Formula	Space group	Case	Functional	Remark	Result
VCo2NiSi5	Imm2	(100) surface, 3.7 Å film	DFT-PBEsol	-	WF 4.64 eV
tetragonal MgBeSi₂P₄	I4̄	-	DFT-PBEsol	-	elastic constant C44 59.21 GPa; highest Gamma-point phonon wavenumber of the calculated cell 524.2 cm^-1; Poisson's ratio (Hill) 0.274; vL (polycrystal) 7.866 km s⁻¹; polycrystalline shear wave velocity 4.388 km s⁻¹; Debye temperature ΘD from the average sound velocity 548.5 K
(100)-oriented tetragonal IrB surface	P4/nmm	12.8 Å film	DFT-HSE06	-	density of states within about 0.2 eV of the Fermi energy 0.298 states/eV per atom
(0001)-oriented rhombohedral Ca₂Mg₄Zn surface	R3̄m	7.4 Å film	vdW-DF2	-	E_surf 0.44 J/m2
orthorhombic BaNiGe	Pnma	Si substitutional on Ge, 1 in 8	DFT-PBEsol	-	density of states within about 0.4 eV of the Fermi energy 0.596 states/eV per atom
TiRh₂	-	(010)-oriented slab, about 8 Å thick	DFT-PBEsol	-	density of states within about 0.2 eV of the Fermi energy 0.804 states/eV per atom
tetragonal Hf₂RuSi₂	P4/mbm	neutral interstitial Si, 30-atom cell	MVS	-	density of states within about 0.4 eV of the Fermi energy 0.346 states/eV per atom
monoclinic Ca₅Ag	C2/m	-	optPBE-vdW	-	density of states within about 0.4 eV of the Fermi energy 1.141 states/eV per atom
Ta2WTiC4	I-4m2	(100) surface, 11.0 Å film	DFT-PBEsol	doubtful	WF 3.80 eV
rhombohedral Rb₂FeSe₂O₆	R3̄m	-	BEEF-vdW	-	computed largest spacing between adjacent energy levels near the Fermi level 1.045 eV; computed E_gap (HOMO-LUMO) 0.382 eV
rhombohedral Zr₅S₈	R3̄m	Te substitutional on S (4-fold site), 1 in 32	BEEF-vdW	doubtful: the cells may differ in a second way, such as a distortion that only some of them made, so their differences needn't come from the stated change	density of states within about 0.4 eV of the Fermi energy 0.415 states/eV per atom
Bi2Sb4SeTe8	P3m1	neutral Bi vacancy (site 1 of 2), 45-atom cell, from the pure elements	r2SCAN+D4	doubtful: it includes the strain energy of another functional's geometry	formation energy E_f 2.25 eV
monoclinic VSnS₄	P2₁/c	-	DFT-r2SCAN	-	magnetic moment 0.25 Bohr magnetons per atom
(112̄0)-oriented trigonal GaAl₂N₂P surface	P3m1	10.0 Å film	DFT-HSE06	doubtful: it includes the strain energy of another functional's geometry	E_surf 0.60 J/m2
monoclinic BaAg₁₂	C2/m	neutral Ag monovacancy (site 1 of 3), 26-atom cell	HISS	-	density of states within about 0.4 eV of the Fermi energy 0.234 states/eV per atom
orthorhombic WPd₅Pt₃	Imm2	-	mBEEF	doubtful: it includes the strain energy of another functional's geometry	mixing energy relative to WPt₈ and WPd₈ in the I4/mmm structure -26.84 meV/atom
hexagonal Zr₂VCo₃	P6₃/mmc	-	DFT-PBEsol	without LO-TO splitting	highest optical phonon frequency at Γ 316 cm^-1
tetragonal MnPd₁₄Cu	P4/mmm	Zn substitutional on Pd (site 4 of 5), 1 in 28	N12	-	density of states within about 0.4 eV of the Fermi energy 1.305 states/eV per atom; spin polarisation near the Fermi level 4.36 %; highest spin magnetic moment among all atomic sites 3.758 Bohr magnetons
tetragonal AgInSn₂	P4/mmm	Pb substitutional on Ag, 1 in 9	rev-vdW-DF2	-	density of states within about 0.4 eV of the Fermi energy 0.409 states/eV per atom
Ag2SnSTe2	Cmc21	-	DFT-HSE06	-	computed energy gap 0.64 eV
(110)-oriented tetragonal MoCo₂Al surface	P4/mmm	9.5 Å film	DFT-HSE06	-	computed energy gap 0.00 eV
Hf2MoIn	P4/mmm	(110) surface, 7.2 Å film	DFT-PBEsol	-	E_surf 2.00 J/m2
ZrSHCl	R3m	sheet, 1 layer	DFT (LDA)	-	computed lowest direct band-gap energy E_dir 2.111 eV
tetragonal Ta₃W₂Fe	P4/mmm	neutral Fe antisite on the Ta site (8-fold site), 24-atom cell	DFT-r2SCAN	-	average outward displacement of the defect's nearest neighbors -0.038 Å; maximum host-atom displacement 0.039 Å
orthorhombic Mg₄SiGeO₈	Pmc2₁	-	DFT-HSE06	doubtful: it includes the strain energy of another functional's geometry	mixing energy relative to Mg₂SiO₄ and Mg₂GeO₄ in the Pnma structure 3.346 meV/atom
cubic Rh₃Pt	Pm3̄m	Au substitutional on Rh, 1 in 24	DFT (LDA)	doubtful: it includes the strain energy of another functional's geometry	substitution energy 0.62 eV
(100)-oriented tetragonal SrTiN₂ surface	P4/nmm	13.5 Å film	DFT-r2SCAN	-	E_surf 1.36 J/m2
Zr3TiMo2N6	C2/m	(100) surface, 15.5 Å film	HSE03	-	WF 3.95 eV
rhombohedral SrSi₂	R3̄m	-	DFT-HSE06	-	density of states within about 0.4 eV of the Fermi energy 0.114 states/eV per atom
cubic MgTaRuIr	F4̄3m	neutral Ir antisite on the Ru site, 32-atom cell, from the pure elements	r2SCAN+D3(BJ)	doubtful	formation energy E_f -0.03 eV
RbCrSe2	P-3m1	Cl substituting for Se, 1 in 18	DFT-r2SCAN	-	lattice constant a 3.859 Å; c 7.802 Å; average nearest-neighbor distance at the 3-coordinate dopant site 2.799 Å; ΔV/V (per-atom volumes) 0.560 %
monoclinic K₄NiPdTe₄	C2/m	-	PET-OMat-S (machine-learned potential)	-	polycrystalline shear wave velocity 1.516 km s⁻¹; Debye temperature ΘD from the average sound velocity 158.0 K